Calculated properties

crystal & symmetry & theory & E_f [eV atom⁻¹] \\
\hline
hafnium indium nitride Hf₃InN₄ & Pm3̄m, #221 & RPA@r²SCAN & -1.16 \\
Rb₂ZrCl₄Br₂ & I4/m, #87 & DFT-r2SCAN & -2.19 \\
HgGa4As4Te & R3m & PET-OMat-S (machine-learned potential) & -0.25 \\
MgPb4S4Se & C2/m & DFT-HSE06 & -0.74 \\